According to r²SCAN+rVV10 shifted to the HSE06 gap, Sr4GeBr4 (C2/m) has a refractive index for 589 nm light polarised parallel to the b-axis of 2.74, a refractive index (589 nm, 10° from c) of 2.78 and a refractive index at 589 nm for light polarized almost perpendicular to the bc plane of 2.97. According to r²SCAN+rVV10 shifted to the HSE06 gap, Mn2NbTe3 (P2_1/m, #11) has a refractive index n at 20° from [100] (λ = 589 nm) of 3.34, a refractive index for 589 nm light polarised parallel to the b-axis of 3.75 and a refractive index (589 nm, 35° from c) of 4.89. According to r²SCAN+rVV10 shifted to the HSE06 gap, CsCeTe2 (R-3m) has a real part of the refractive index at 589 nm with the electric field perpendicular to c of 2.45 and a refractive index at 589 nm for light polarized along c of 2.31. According to r²SCAN shifted to the HSE06 gap+SOC, Pb2HgS2I2 (C2/m, #12) has a refractive index (589 nm, 8° from c) of 2.98, a refractive index at 589 nm for light polarized almost perpendicular to the bc plane of 3.07 and a refractive index for 589 nm light polarised parallel to the b-axis of 3.14. According to r²SCAN+U shifted to the HSE06 gap, LiV2O5 (Pmn21) has a refractive index n_a at 589 nm of 2.11, a refractive index for 589 nm light polarised parallel to the b-axis of 2.20 and a refractive index at 589 nm for light polarized along c of 2.70. At the r²SCAN shifted to the HSE06 gap level, KAlWO5 (C2/c, #15) shows a refractive index at 589 nm for light polarized almost perpendicular to the bc plane of 2.05, a refractive index for 589 nm light polarised parallel to the b-axis of 2.06 and a refractive index (589 nm, 3° from c) of 2.12. According to r²SCAN shifted to the HSE06 gap, Ra2OsO5(OH) (Cm, #8) has a refractive index n at 16° from [100] (λ = 589 nm) of 2.15, a refractive index for 589 nm light polarised parallel to the b-axis of 2.26 and a refractive index (589 nm, 27° from c) of 2.39. According to r²SCAN+U+rVV10 shifted to the HSE06 gap, MnGa2Br4Cl4 (C2/m, #12) has a refractive index for 589 nm light polarised parallel to the b-axis of 1.77, a refractive index n at 43° from [100] (λ = 589 nm) of 1.87 and a refractive index (589 nm, 46° from c) of 1.90. At the r²SCAN shifted to the HSE06 gap level, Sr2CeCu2S5 (C2/m, #12) shows a refractive index n_a at 589 nm of 2.67, a refractive index for 589 nm light polarised parallel to the b-axis of 3.17 and a n(589 nm, E ⊥ ab) of 3.34. According to r²SCAN+rVV10 shifted to the HSE06 gap, Rb2ReBr4F2 (C2/m, #12) has a refractive index at 589 nm for light polarized almost perpendicular to the bc plane of 1.69, a refractive index (589 nm, 14° from c) of 1.94 and a refractive index n at 11° from [010] (λ = 589 nm) of 1.95. According to r²SCAN shifted to the HSE06 gap, Rb2Sr2UO6 (C2/m, #12) has a n(589 nm, E ⊥ ab) of 1.73, a refractive index n_a at 589 nm of 1.79 and a refractive index for 589 nm light polarised parallel to the b-axis of 1.81. At the r²SCAN+rVV10 shifted to the HSE06 gap level, Cs2PaPu2Se6 (C2/m, #12) shows a refractive index (589 nm, nearly ⊥ ab plane) of 2.07, a refractive index for 589 nm light polarised parallel to the b-axis of 2.34 and a refractive index n at 3° from [100] (λ = 589 nm) of 2.61.